Computed values

tetragonal MnCo2Ga4 (space group P4/mmm); PBEsol+DMFT at 600 K with a fixed double counting; DMFT magnetic-ion character of the band-edge states (lesser of the two edge values, 0 if there is no gap or a broad band defines it): 0.00 %
monoclinic BiInS3 (space group P21/m); r2SCAN+rVV10; theoretical density: 5.62 g/cm3; E_compound − E_competing phases: 29 meV per atom; cohesion energy: 3.46 eV/atom
tetragonal AgZn2GaSe4 (101) (space group I-42m); DFT (r2SCAN); surface energy γ: 0.45 J/m2
tetragonal Li3SrCuN2 (space group I41md); DFT (r2SCAN); theoretical density: 3.52 g/cm3; E_compound − E_competing phases: 18 meV per atom; cohesion energy: 3.35 eV/atom
orthorhombic Sr2PbO4 (space group Pbam); the RPA on the bulk modulus (on r2SCAN's orbitals); B0 (RPA): 108.6 GPa
cubic TaZn3 (211) (space group Pm-3m); DFT (r2SCAN); surface energy γ: 2.26 J/m2
hexagonal Ti3GaC2 (0001) (space group P63/mmc); DFT (r2SCAN); surface energy γ: 2.24 J/m2
trigonal LiCaCrF6 (space group P-31c); hybrid DFT (HSE06); computed Eg (direct): 6.08 eV; theoretical density: 3.18 g/cm3; E_compound − E_competing phases: -20 meV per atom